Computed values

W solute in tetragonal TiAl3 in #139 (rich limits from the elemental reference phases or the onset of spontaneous vacancy formation, neglecting secondary compound phases) was studied in optB86b-vdW on r2SCAN geometries (remark: the same calculation in r2SCAN missed its lab check; this route is in doubt), where its activation energy for Al-vacancy-mediated diffusion at equilibrium under Ti-rich conditions, referenced to the most stable site equals 2.68 eV and its activation energy for Al-vacancy-mediated diffusion at equilibrium under Al-rich conditions, referenced to the most stable site equals 5.34 eV.